First-principles data

According to HSE06 on r2SCAN geometries, BAs (F-43m) (under a constant hydrostatic pressure of 8 GPa, in shear on (111) along [11-2], other stresses relaxed, stress and strain counted from the hydrostatic state) (remark: not checked against measurements; another distortion may set in much earlier) has a τ_ideal (est. at r2SCAN γ_peak) of 24.2 GPa.